DFT results

PtGe₂, (110) surface slab, about 11 Å thick, with Pd for the outermost Pt; hybrid DFT (HSE06); D(E) averaged from about 0.2 eV below to about 0.2 eV above EF: 0.252 states/eV per atom
YFe₄Sn₆, (001) surface slab, about 9 Å thick (on the ordered crystal's own axes); hybrid DFT (HSE06); D(E) averaged from about 0.2 eV below to about 0.2 eV above EF: 0.343 states/eV per atom; spin polarisation in the vicinity of the Fermi level: -27.49 %; maximum local spin moment: 2.865 Bohr magnetons
tetragonal MoRh₃Zn₂(101) surface (P4/mmm), 10.9 Å film; DFT (r2SCAN); D(E) averaged from about 0.2 eV below to about 0.2 eV above EF: 0.661 states/eV per atom
rhombohedral Ca₄La(112̄0) surface (R3̄m), 7.6 Å film; hybrid DFT (HSE06); D(E) averaged from about 0.2 eV below to about 0.2 eV above EF: 0.954 states/eV per atom
Au2In2Bi (Cmc21); N12; D(E) averaged from about 0.2 eV below to about 0.2 eV above EF: 0.321 states/eV per atom
CrAl4, (101) film, about 12 Å thick ({215} on the underlying tetragonal axes), with In for the outermost Al; HSEsol; D(E) averaged from about 0.2 eV below to about 0.2 eV above EF: 0.336 states/eV per atom; spin polarisation in the vicinity of the Fermi level: -25.85 %; maximum local spin moment: 3.522 Bohr magnetons
tetragonal CaZn₂Al₂(110) surface (P4/nmm), 4.1 Å film; DFT (r2SCAN); D(E) averaged from about 0.2 eV below to about 0.2 eV above EF: 0.484 states/eV per atom
MgY₃N, (101̄0) surface slab, about 8 Å thick ({211} on the underlying cubic axes), with La for the outermost Y; DFT (r2SCAN); D(E) averaged from about 0.2 eV below to about 0.2 eV above EF: 0.822 states/eV per atom
Ti3Pt2PdZn2Al (Amm2), (010) surface, 6.4 Å film; HISS; D(E) averaged from about 0.2 eV below to about 0.2 eV above EF: 0.508 states/eV per atom
tetragonal La₅SnTe₄ (I4/m); r2SCAN+SOC; D(E) averaged from about 0.2 eV below to about 0.2 eV above EF: 0.559 states/eV per atom
Pt3Zn2, (0001) film, about 11 Å thick ({111} on the underlying cubic axes), with Ni for the outermost Pt; WC; D(E) averaged from about 0.2 eV below to about 0.2 eV above EF: 0.728 states/eV per atom
hexagonal Hf₃Ir₂CuAl₃(101̄0) surface (P6̄2m), 6.2 Å film; v2-sregTM (remark: doubtful); D(E) averaged from about 0.2 eV below to about 0.2 eV above EF: 0.687 states/eV per atom